{"compound": "Ca2PdAu", "system": "film with its surfaces parallel to the (110) planes, around 10 angstroms thick, outermost calcium swapped out for magnesium", "method": "MS-B86bl", "electron work function [eV]": 3.59}
{"compound": "alpha-UH2O4", "system": "substitutional plutonium impurity at the uranium site, 1 out of 8", "method": "OFR2", "total magnetization of the cell [μ_B]": 2, "largest local spin magnetic moment μ_spin [μ_B]": 2.151}
{"compound": "Pd2NiZn", "space_group": "P4/mmm", "system": "neutral Zn-on-Pd antisite, 32-atom cell", "method": "r²SCAN", "DOS within ~0.4 eV of EF [states/eV per atom]": 0.823}
{"compound": "Ba3HfSn2O9", "space_group": "P-3m1", "system": "substitutional sodium impurity at the barium site (site 2 of 2), 1 out of 9", "method": "MS1", "largest local spin magnetic moment μ_spin [μ_B]": 0.041}
{"compound": "SnO2", "space_group": "Pnma", "method": "r2SCAN+D3(BJ)", "calculated bandgap [eV]": 2.17, "experimental value": "SnO2 (tetragonal, P42/mnm): band gap = 3.6 eV"}
{"compound": "Cs3SO4F", "space_group": "P-43m", "system": "neutral hydrogen interstitial, 36-site supercell", "method": "PBEsol", "remark": "doubtful: differences from other cells or methods may come from unequal k-meshes, smearings or other settings", "largest local spin magnetic moment μ_spin [μ_B]": 0.721}
{"compound": "CaV4O10", "space_group": "Pm", "system": "substitutional chromium impurity at the vanadium site (site 2 of 4), 1 out of 8", "method": "PBEsol+DMFT", "remark": "doubtful: differences from other cells or methods may come from unequal k-meshes, smearings or other settings", "largest long-lived d-shell local moment in the paramagnetic state [μ_B]": 0.996, "largest instantaneous d-electron local moment [μ_B]": 1.750}
{"compound": "chalcopyrite AgGaSe2", "space_group": "I-42d", "system": "Zn substituting for Ga, 1 in 10", "method": "r²SCAN", "cell parameter a [angstrom]": 6.000, "c-axis lattice parameter [angstrom]": 11.02, "average distance from the impurity site to the 4 nearest atoms [angstrom]": 2.442, "relative change in volume per atom [%]": -0.298}
{"compound": "Ba2Pd6AlSb", "space_group": "R-3m", "system": "(11-20)-oriented surface, film thickness 10.3 Å", "method": "PBEsol", "remark": "doubtful: the cell's symmetry or starting geometry may have kept it from a lower structure", "surface energy σ [J m-2]": 0.92}
{"compound": "Cu6HfZr2As6", "space_group": "P-31m", "method": "PBEsol", "DOS within ~0.4 eV of EF [states/eV per atom]": 0.211, "energy of mixing ΔE_mix (reference states: Cu2HfAs2 and Cu2ZrAs2, both in space group P-3m1) [meV/atom]": 0.247}
{"compound": "PbSn2S2Se", "space_group": "P21", "method": "PBEsol", "cell parameter a [angstrom]": 5.972, "unit-cell edge length b [angstrom]": 5.944, "c-axis lattice parameter [angstrom]": 9.280}
{"compound": "Ag2ClF2", "space_group": "Fddd", "system": "(001)-oriented surface, film thickness 9.5 Å", "method": "LDA", "DOS within ~0.2 eV of EF [states/eV per atom]": 0.632}
{"compound": "ScPd7As2", "space_group": "I4/mmm", "system": "(100)-oriented surface, film thickness 4.0 Å", "method": "HISS", "calculated bandgap [eV]": 0.00}
{"compound": "Y2Lu2S3O4", "space_group": "Amm2", "method": "TM", "remark": "doubtful: it includes the strain energy of another functional's geometry", "energy of mixing ΔE_mix (reference states: Y4S3O4 and Lu4S3O4, both in space group Amm2) [meV/atom]": -3.183}
{"compound": "BaIr", "space_group": "P63/mmc", "system": "neutral iridium vacancy, 32-site supercell", "method": "r2SCAN+D3(BJ)+SOC", "remark": "doubtful", "DOS within ~0.4 eV of EF [states/eV per atom]": 0.580}
{"compound": "CoSe2", "space_group": "Fd-3m", "method": "HSE06", "remark": "doubtful: it includes the strain energy of another functional's geometry", "formation energy [eV atom⁻¹]": -0.23, "experimental value": "CoSe2 (phase not stated): formation enthalpy = -118.4 kJ/mol (298.15 K, direct synthesis calorimetry)"}
{"compound": "Si3Te4", "space_group": "C2/m", "method": "PBEsol", "DOS within ~0.4 eV of EF [states/eV per atom]": 0.316}
{"compound": "YZn12", "space_group": "C2/m", "method": "r²SCAN", "DOS within ~0.4 eV of EF [states/eV per atom]": 0.202}
{"compound": "ordered ZrCuGe0.5Si0.5Sb", "space_group": "P-4m2", "system": "neutral copper on the silicon site, relative to the pure elements, supercell of 32 atoms", "method": "HSE06", "remark": "doubtful: it includes the strain energy of another functional's geometry", "defect formation enthalpy ΔHf [eV]": 0.98}
{"compound": "Rb5KAsBi", "space_group": "P3m1", "method": "MACE-MPA-0 (machine-learned potential)", "average volume per atom [Å³/atom]": 47.5}
{"compound": "WFe2Ni", "space_group": "I-4m2", "method": "SOGGA", "DOS within ~0.2 eV of EF [states/eV per atom]": 0.714, "average electron speed at the Fermi level [10⁵ m/s]": 3.344, "spin polarization near EF [%]": -21.52, "largest local spin magnetic moment μ_spin [μ_B]": 1.997}
{"compound": "BaMg5Au2", "space_group": "Immm", "system": "(010)-oriented surface, film thickness 12.4 Å", "method": "PET-OMAD-S (machine-learned potential)", "surface energy σ [J m-2]": 0.68}
{"compound": "Cs2N3Br", "space_group": "P4/mbm", "system": "(100)-oriented surface, film thickness 12.5 Å", "method": "HSEsol", "calculated lowest direct bandgap [eV]": 4.864}
{"compound": "LuCuAs2", "space_group": "P4/nmm", "system": "substitutional manganese impurity at the copper site, 1 out of 8", "method": "vdW-DF-cx", "remark": "doubtful: it includes the strain energy of another functional's geometry", "substitutional energy [eV]": 0.14}
{"compound": "La4AlSbS2", "space_group": "P2/m", "method": "HSE12s", "DOS within ~0.4 eV of EF [states/eV per atom]": 0.411}
{"compound": "δ-Mn2GeO4", "system": "(010)-oriented surface, film thickness 13.9 Å", "method": "LDA", "remark": "not the ground state; doubtful: it includes the strain energy of another functional's geometry", "surface energy σ [J m-2]": 1.11}
{"compound": "Pd5Ag2", "space_group": "C2/c", "system": "(001)-oriented surface, film thickness 7.1 Å", "method": "r2SCAN+SOC", "DOS within ~0.2 eV of EF [states/eV per atom]": 1.482}
{"compound": "Sc3RuPd2", "space_group": "P4/mmm", "method": "r2SCAN-L", "DOS within ~0.2 eV of EF [states/eV per atom]": 0.544}
{"compound": "Ru3RhAl4", "space_group": "I4/mmm", "system": "(100)-oriented surface, film thickness 4.2 Å", "method": "LDA", "remark": "doubtful: it includes the strain energy of another functional's geometry", "surface energy σ [J m-2]": 2.92}
{"compound": "La2SeSO2", "space_group": "Cmc21", "method": "vdW-DF2", "remark": "doubtful", "effective mass of electrons [m0]": 0.57}
{"compound": "Sn2S3", "space_group": "R-3", "method": "LDA", "remark": "doubtful: the gap is so narrow that the bands may be inverted", "effective mass of electrons [m0]": 0.28}
{"compound": "Au4Ag5In", "system": "(100) film, about 7 Å thick (on the ordered crystal's own axes), with Li for the outermost Ag", "method": "HSE06", "calculated bandgap [eV]": 0.00}